Simulation summary

r2SCAN on HSE06 geometries run on monoclinic ZrO2 (P21/c), Y_Zr–H_i, charge +1, spin 1/2, about C1 symmetry, nucleus: Zr with 7 O at 2.06 to 2.31 Å, 2.13 Å from the atom with the most spin (remark: a lower, rearranged state exists; the isotropic part is numerically unsure by about 3 MHz; the isotropic part lacks core polarization; in a test radical the isotropic part was over 25% off the all-electron value) finished: ⁹¹Zr isotropic hyperfine coupling constant = 7.24 MHz